DFT results

- IrTlCs$_2$Br$_6$ (space group #225), element: Cs: r2SCAN, harmonic one-dimensional root-mean-square displacement of cesium at 298 K from r2SCAN 0.215 Å